LDA (VWN) gives Fe3HgC in Pm-3m a density of states within about 0.2 eV of the Fermi level of 1.155 states/eV per atom, a spin polarisation near the Fermi level of -42.93 % and a largest spin moment on one atom of 1.528 μB.
DFT (LDA) gives LiNi₃Cu₃Sn in Amm2, No. 38 (-0.8% biaxial strain parallel to (100)) a density of states within about 0.2 eV of the Fermi level of 0.463 states/eV per atom, an energy relative to the unstrained cell of 1.339 meV/atom and a mean in-plane stress, positive in tension of -2.459 GPa.